Calculations on ordered ZnSn₀.₅Si₀.₅SbP (space group P1, #1) with PBEsol yield a hole mass (harmonic mean over directions) of 0.152 m_e, a shear modulus (Hill average) of 35.28 GPa, a Young's modulus (Hill average) of 89.49 GPa, a highest zone-centre vibration of the computed cell of 436.8 cm⁻¹, an energy of mixing from Zn2SnSiP4 and Zn2SnSiSb4 in the I-4 structure of 25.39 meV/atom and a Poisson's ratio (Hill average) of 0.268.

Calculations on O₂Te (space group Fdd2, #43) (under biaxial strain of +3% in the (001) plane, other dimensions fixed) with PET-MAD-S 1.6 (machine-learned potential) yield an energy relative to the unstrained cell of 11.00 meV/atom and a mean in-plane stress, positive in tension of 3.469 GPa.

Calculations on Lu₂O₇Ti₂ (space group C2/m, #12) (+3% [001] uniaxial strain, lateral dimensions fixed) with PET-OMat-S (machine-learned potential) yield an energy relative to the unstrained cell of 7.531 meV/atom and a uniaxial stress, positive in tension of 5.538 GPa.

With HSE12s, we obtain for IrMnNbRu (space group F4̄3m, #216) a net moment of 1.24 μB/atom.

Calculations on Co6N (space group P-31m) with MACE-MPA-0 (machine-learned potential) yield a lowest optical phonon at the zone centre (negative if imaginary) of 134.5 cm⁻¹.

Calculations on CdMgSe₂Te₄Zn₄ (space group C222, #21) (+3.6% shear deformation between [100] and [010]) with LDA yield an energy relative to the unstrained cell of 2.934 meV/atom and a shear stress of 0.980 GPa.

Calculations on Al₂AsGaP₂ (space group P3m1, #156) (at 1 GPa) with PBEsol yield a lowest optical phonon at the zone centre (negative if imaginary) of 65.34 cm⁻¹, a mean lattice thermal conductivity at 300 K of 38.86 W/(m K), a lattice thermal conductivity across the c axis at 300 K of 43.14 W/(m K), a lattice thermal conductivity along the c axis at 300 K of 30.31 W/(m K) and a mean lattice thermal conductivity at 300 K with a single isotope of each element of 39.41 W/(m K).

With HSE06+D3(BJ), we obtain for SSe₃TaW (space group Pm, #6) ((001) biaxial strain, ε = +1.5%) a calculated band gap of 0.00 eV.

Calculations on BiO₆Sr₂Ta (space group C2/m, #12) with PBEsol yield a mean electronic relative permittivity of 5.521 and a long-wavelength refractive index (mean over directions) of 2.350.

With r2SCAN, we obtain for CuPdTa (space group P6̄m2, #187) a density of 13.27 g/cm³, a mean distance to the nearest neighbour of 2.568 Å, a lattice constant a of 4.337 Å, a lattice constant c of 2.696 Å and a mean distance from the Pd site to its 11 nearest neighbours of 2.724 Å.

With r2SCAN, we obtain for LaLu₃O₆ (space group Pmn2₁, #31) a longest distance from O to its first shell of neighbours of 2.961 Å.

With HSE06, we obtain for LaYInZn (space group F-43m) a density of states within about 0.2 eV of the Fermi level of 0.580 states/eV per atom, a mean Fermi velocity of 4.047 10⁵ m/s, a shear modulus (Hill average) of 32.65 GPa, a Young's modulus (Hill average) of 81.84 GPa, an elastic constant C11 of 80.00 GPa and an elastic constant C12 of 42.98 GPa.

With HSE06+D3(BJ), we obtain for Se₂Ti (space group P6₃mc, #186) (remark: without LO-TO splitting) a top optical phonon of 352 cm-1.

Calculations on Ba2FeAgO6 (space group Fm-3m) with WC (remark: not the ground state) yield a net moment of 0.36 μB/atom.

Calculations on Al₂As₃Ga₄P₃ (space group P3m1, #156) with PET-OMAD-S (machine-learned potential) yield an elastic constant C44 of 32.23 GPa, a Poisson's ratio (Hill average) of 0.267, a Vickers hardness (empirical estimate) of 5.941 GPa, a longitudinal speed of sound in a polycrystal of 5.431 km/s, a transverse speed of sound in a polycrystal of 3.063 km/s and an elastic Debye temperature of 365.0 K.

Calculations on ordered Si₂.₅Ge₁.₅C (space group R3m, #160) (at 6 GPa) with PBEsol (remark: without LO-TO splitting) yield a top optical phonon of 739 cm-1.

Calculations on CCa₂N₂O (space group R3̄m, #166) with HSE06 yield a volume of 14.1 Å³/atom.

With PET-OMat-S (machine-learned potential), we obtain for ordered Cs₀.₅Rb₀.₅ZnP (space group P3̄m1, #164) (remark: without LO-TO splitting) a top optical phonon of 293 cm-1.

With r2SCAN, we obtain for CuNb₂Rh (space group C2/m, #12) a mean distance from Rh to its 12 nearest neighbours of 2.776 Å and a mean distance from Cu to its 12 nearest neighbours of 2.778 Å.

Calculations on MgCdZnSe3 (space group R3m) with r2SCAN+rVV10 yield a mean electron mass of 0.15 m_e.

Calculations on H₂Sr₂Te (space group I4/mmm, #139) with PBEsol yield an energy of formation of -1.05 eV/atom.

Calculations on ordered W₀.₂₅Mo₀.₇₅C (space group P6̄m2, #187) with PET-OMAD-S (machine-learned potential) yield an elastic constant C44 of 224.8 GPa, a Poisson's ratio (Hill average) of 0.228, a longitudinal speed of sound in a polycrystal of 7.714 km/s, a transverse speed of sound in a polycrystal of 4.579 km/s and an elastic Debye temperature of 696.0 K.

With LDA, we obtain for Sc₂SeSn (space group R3̄m, #166) a bulk modulus of 83 GPa.

Calculations on Mg4Sc4CoNi (space group Cmmm) with PBEsol yield an energy of mixing from Mg2Sc2Co and Mg2Sc2Ni in the I4/mmm structure of 2.950 meV/atom, a Poisson's ratio (Hill average) of 0.276, a longitudinal speed of sound in a polycrystal of 5.494 km/s, a transverse speed of sound in a polycrystal of 3.058 km/s and an elastic Debye temperature of 376.1 K.